According to rev-vdW-DF2, the reaction Sc(N(CH3)2)2* + H* → Sc(N(CH3)2)* + HN(CH3)2* on Al/Sc-terminated Al3Sc(111) (remark: the saddle is only one stage's, and another may be higher; DFT didn't follow the whole path) has a TS Sc···N distance (bond cleavage) of 2.22 Å, a forming N-H bond distance at the TS of 1.41 Å, a TS imaginary mode frequency with a frozen slab (absolute value) of 1228 1/cm, a q_ads(TS), net Bader charge of 0.29 e and a ZPE difference between transition state and initial state of 0.01 eV.